DFT-LDA run on trigonal In2Bi2Se5 in P-3m1, neutral antisite In on the Se sublattice (next to 3 Bi and 3 In), 36-atom supercell, elemental reference states finished: defect formation enthalpy ΔHf = 1.4 eV
r2SCAN+rVV10 run on hexagonal V2FePt6 in P-62m, (10-10) surface, 12.7 Å slab (remark: not the ground state) finished: net magnetization = 0.6 Bohr magnetons per atom
PET-MAD-S 1.6 (machine-learned potential) run on tetragonal MoRu4Al3 in I4/mmm, Cu substituting for Ru, sublattice concentration 1/16 finished: substitution energy = 0.8 eV
HSE06 hybrid DFT run on monoclinic Rb2SrSn2Se4 in C2/m finished: average volume per atom = 34 Å³/atom
r2SCAN meta-GGA run on rhombohedral CsRbTc2F12 in R-3m finished: E_form = -2.5 eV atom⁻¹
MACE-MPA-0 (machine-learned potential) run on hexagonal ZrRh6Ge4 in P-6m2 finished: bulk modulus B0 = 190 GPa
PET-MAD-S 1.6 (machine-learned potential) run on hexagonal Zr4AsN2S in P-6m2, neutral native N interstitial, 32-atom supercell, elemental reference states finished: defect formation enthalpy ΔHf = 1.9 eV
vdW-DF2 run on Pt9NiSi5 in I-4m2, neutral H interstitial, 30-atom cell finished: N(E) within ~0.4 eV of EF = 0.319 states/eV per atom
DFT (PBEsol) run on orthorhombic HfTiV2O8 in Cmmm finished: average volume per atom = 11 Å³/atom
PET-OMat-S (machine-learned potential) run on Pt3Cu2 in P-3m1, Zn substituting for Cu, 1 in 14 finished: substitution energy = -0.8 eV
SevenNet-l3i5 (machine-learned potential) run on hexagonal Sc3NiAl5 in P-62m finished: bulk modulus B0 = 87 GPa
r2SCAN+rVV10 run on rhombohedral LaAuCu2 in R3m, (11-20) surface, 4.3 Å slab finished: electron work function = 3.9 eV
rVV10 run on Hf4ZrS5Se5 in P3m1, Te substituting for S (site 2 of 5), 1 in 15 finished: substitution energy = 1.4 eV
r2SCAN+rVV10 run on orthorhombic Sc2Co2Zn in Immm, (100) surface, 11.8 Å slab finished: electron work function = 3.9 eV
DFT (PBEsol) run on VPt3 in Pm-3m, Re substituting for Pt, 1 in 24 finished: a-axis length = 3.866 angstrom, mean dopant–neighbour distance over the 12 closest atoms = 2.701 angstrom, volume change per atom = -0.317 %
MACE-MPA-0 (machine-learned potential) run on rhombohedral VZrCN in R-3m, (11-20) surface, 6.2 Å slab finished: surface energy per unit area = 2.1 J m-2
r2SCAN meta-GGA run on tetragonal Au2AgAl in P4/mmm, (110) surface, 6.6 Å slab finished: electron work function = 4.6 eV
HSE06 hybrid DFT run on tetragonal W5Mo3 in P4/mmm, neutral W monovacancy (site 2 of 3), Mo-rich case, periodic cell with 32 atoms (remark: doubtful: it includes the strain energy of another functional's geometry) finished: defect formation enthalpy ΔHf = 4.2 eV
DFT (PBEsol) run on monoclinic NbAs2 in C2/m, (100) surface, 12.2 Å slab finished: electron work function = 4.7 eV
PBEsol+DMFT run on cubic La2IrPd in Fm-3m finished: largest long-lived d-shell local moment in the paramagnetic state = 0.000 μ_B, instantaneous d-shell moment (maximum over sites) = 0.720 μ_B
HSE06 hybrid DFT run on tetragonal Cd4ZnTe5 in I-4, Cl substituting for Te (next to 3 Cd and 1 Zn), sublattice concentration 1/15 finished: computed largest gap near EF = 1.440 eV, computed electronic gap between occupied and empty levels = 0.000 eV [experiment: Cd0.8Zn0.2Te (alloy, F-43m): optical gap = 1.57 eV (300 K, transmission cut-on energy, optical transmission)]
MS1 run on tetragonal Y2CrAgC in P4/mmm, Zr substituting for Y, sublattice concentration 1/12 (remark: doubtful: it includes the strain energy of another functional's geometry) finished: substitution energy = 0.3 eV
PET-MAD-S 1.6 (machine-learned potential) run on monoclinic Al5GaNP3As2 in Pm finished: E_form = -0.6 eV atom⁻¹
DFT (PBEsol) run on trigonal Ga3N2P in P3m1, (11-20) surface, 6.8 Å slab finished: surface energy per unit area = 0.8 J m-2